DFT results

Task: estimate the HSE12s result for a 2D form of monoclinic Bi2Sb4Se3Te6 [Cm] (layer number N = 1).
Answer: electron effective mass m* 0.11 m_0

Q: What does PET-MAD-S 1.6 (machine-learned potential) give for rhombohedral NbMo3 [R-3m]?
A: The G_VRH is 83.35 GPa, the Hill-averaged Young's modulus is 214.9 GPa, the C11 is 275.6 GPa, the C12 is 107.7 GPa, the C13 is 124.0 GPa and the C33 is 264.2 GPa.

Task: estimate the DFT-r2SCAN result for a neutral Hf vacancy (3-fold site) in Hf3SnN2 [P63/mmc] (36-atom cell, from the pure elements).
Answer: formation energy 2.01 eV

Task: estimate the DFT-HSE06 result for neutral V_Y (site 2 of 2) in rhombohedral ordered YTe0.5Se0.5 [R3m] (28-atom simulation cell).
Answer: DOS within ~0.4 eV of EF 0.283 states/eV per atom

Task: estimate the DFT-HSE06 result for BaSrSH2 [C2/m] (remark: doubtful: it includes the strain energy of another functional's geometry).
Answer: alloy formation enthalpy from the P-3m1 parent compounds Ba2SH2 and Sr2SH2 11.76 meV per atom

Q: What does PET-OMat-S (machine-learned potential) give for hexagonal Hf5MoN6 [P-62m]?
A: The G_VRH is 145.4 GPa, the Hill-averaged Young's modulus is 367.9 GPa, the C11 is 479.4 GPa, the C12 is 142.3 GPa, the C13 is 155.2 GPa and the C33 is 487.7 GPa.

Q: What does HISS give for a tetragonal ZrW4Mo5(101) slab [P4/mmm] (9.3 Å thick film)?
A: The calculated electronic band gap is 0.00 eV.

Task: estimate the PET-OMAD-S (machine-learned potential) result for Cs2SnPbSe6 [P1] (remark: doubtful: the cell and its end members may not have kept one structure).
Answer: alloy formation enthalpy from the P-1 parent compounds CsSnSe3 and CsPbSe3 21.16 meV per atom

Q: What does DFT-HSE06 give for a neutral P vacancy in CaCo4P2 [P42/mnm] (28-atom cell)?
A: The spin polarization near the Fermi level is 8.62 % and the largest atomic spin magnetic moment is 2.049 μB.

Task: estimate the DFT-r2SCAN result for a trigonal AlGeO3(11-20) slab [P-31m] (4.8 Å thick film).
Answer: ionization potential (IP) 7.64 eV

Q: What does DFT (LDA) give for Pb substituting for Ag in TiMo5IrAg [Pmm2] (1 in 4)?
A: The DOS within ~0.4 eV of EF is 1.005 states/eV per atom.

Task: estimate the DFT (LDA) result for a B19 MoPt(110) slab (5.8 Å thick film).
Answer: calculated electronic band gap 0.00 eV

Q: What does TM give for a neutral Al-on-Y antisite in YPdGa2Al4 [P4/mmm] (32-atom cell, from the pure elements) (remark: doubtful: it includes the strain energy of another functional's geometry)?
A: The formation energy is 3.81 eV.

Task: estimate the DFT-r2SCAN result for neutral V_Sb in orthorhombic Ba5SbP2 [Fmmm] (32-atom simulation cell).
Answer: mean outward displacement of first-shell atoms from the defect site 0.081 Å and greatest distance moved by any host atom 0.647 Å

Task: estimate the HSE12 result for a tetragonal TiNi2Cu(110) slab [P4/mmm] (6.4 Å thick film).
Answer: calculated electronic band gap 0.00 eV

Task: estimate the DFT-r2SCAN result for Ge_Mn (site 1 of 2) in rhombohedral Mn4CrSe8 [R-3m] (sublattice concentration 1/8).
Answer: DOS within ~0.4 eV of EF 0.304 states/eV per atom, spin polarization near the Fermi level 95.84 %, net spin magnetic moment per cell 31 μB and largest atomic spin magnetic moment 4.366 μB

Q: What does DFT (LDA) give for a (100) film of CaFeC (about 12 Å thick (on the ordered crystal's own axes))?
A: The DOS within ~0.2 eV of EF is 0.571 states/eV per atom.

Task: estimate the DFT-r2SCAN result for rhombohedral ordered Sc0.4In0.4Al0.2N [R-3m].
Answer: calculated largest gap near EF 1.838 eV and calculated highest occupied to lowest unoccupied eigenvalue gap 1.838 eV

Q: What does DFT-PBEsol give for AgCu19 [P-1]?
A: The DOS within ~0.4 eV of EF is 0.296 states/eV per atom.

Task: estimate the DFT-PBEsol result for neutral V_Ta (8-fold site) in tetragonal Ta3WRu2 [P4/mmm] (vs. pure elements, 24 atoms/cell).
Answer: formation energy 1.80 eV

Task: estimate the DFT (LDA) result for a tetragonal CsClF(110) slab [I4/mmm] (12.0 Å thick film).
Answer: ionization potential (IP) 6.21 eV

Task: estimate the PET-OMat-S (machine-learned potential) result for monoclinic MnTiVS4 [Cm] (remark: without LO-TO splitting).
Answer: highest-frequency Γ mode without LO–TO splitting 410 cm-1

Q: What does DFT-r2SCAN give for RbKN6 [I422]?
A: The orientationally averaged effective hole mass (harmonic average) is 1.714 m_0, the G_VRH is 11.79 GPa, the Hill-averaged Young's modulus is 30.19 GPa, the alloy formation enthalpy from the I4/mcm parent compounds KN3 and RbN3 is 5.160 meV per atom, the ν_VRH is 0.280 and the aggregate compressional wave velocity VP is 3.947 km s⁻¹.

Q: What does DFT-HSE06 give for Al_In in chalcopyrite AgInTe2 (Al doping level: 25%)?
A: The a is 6.498 Å, the lattice constant c is 12.64 Å, the mean dopant-site bond length (CN = 4) is 2.646 Å and the ΔV_atom/V_atom is -2.524 %.

Task: estimate the DFT-r2SCAN result for Pb10Mg2Te5Se6S [I4mm].
Answer: orientationally averaged effective hole mass (harmonic average) 0.122 m_0

Q: What does DFT-HSE06 give for monoclinic Na2LaYSe4 [P2/m]?
A: The calculated largest gap near EF is 2.784 eV and the calculated highest occupied to lowest unoccupied eigenvalue gap is 2.784 eV.

Task: estimate the AM05 result for the (010) surface of NbW2Mo [Immm] (6.7 Å film) (remark: doubtful: it includes the strain energy of another functional's geometry).
Answer: γ_surf 3.51 J m⁻²

Task: estimate the DFT-r2SCAN result for a tetragonal Ti2TaMn3(101) slab [P4/mmm] (11.3 Å thick film) (remark: doubtful).
Answer: calculated electronic band gap 0.00 eV

Task: estimate the DFT-PBEsol result for LaGa4Al [Cmcm].
Answer: volume per atom 19.7 Å^3/atom

Task: estimate the MACE-MPA-0 (machine-learned potential) result for a neutral Co-on-Al antisite (11-fold site) in TiCoAl5 [P4/mmm] (28-atom cell, from the pure elements).
Answer: formation energy 0.38 eV

Q: What does HSE06+D3 give for a 2D form of trigonal Li2PdBr6 [P-31m] (layer number N = 1)?
A: The ionization potential (IP) is 7.85 eV.

Task: estimate the rVV10 result for neutral S_Hf in trigonal Hf2Zr2NbS10 [P-3m1] (vs. pure elements, 45 atoms/cell).
Answer: formation energy 6.22 eV